DFT results

ensemble Monte Carlo (on r²SCAN's valleys corrected by HSE06, with an input set by hand) predicts that MgHfN2 (I41/amd) (bands: hse06, direction: fastest, kelvin: 300, field: 300, length: 50, mass: 0.228) (remark: with an input chosen by hand) has an electron v_avg from x = 0 to 50 nm under an applied field of 300 kV/cm of 2.41 10⁷ cm/s and a μe along the field (Monte Carlo) of 540 cm²/(V s).

ensemble Monte Carlo (on r²SCAN's valleys corrected by HSE06) predicts that CaZn2N2 (P-3m1) has an electron v_avg from x = 0 to 50 nm under an applied field of 300 kV/cm of 3.49 10⁷ cm/s and a v_drift (electrons, F = 300 kV/cm) of 1.57 10⁷ cm/s.

ensemble Monte Carlo (on r²SCAN's valleys corrected by HSE06) gives orthorhombic magnesium germanium nitride an electron v_avg from x = 0 to 50 nm under an applied field of 300 kV/cm of 2.72 10⁷ cm/s and a v_drift (electrons, F = 300 kV/cm) of 2.73 10⁷ cm/s.

ensemble Monte Carlo (on r²SCAN's valleys corrected by HSE06) predicts that Ga2AlN3 (Cmc21) (bands: hse06, direction: fastest, kelvin: 300, field: 300, length: 50) has an electron v_avg from x = 0 to 50 nm under an applied field of 300 kV/cm of 3.06 10⁷ cm/s and a μe along the field (Monte Carlo) of 1400 cm²/(V s).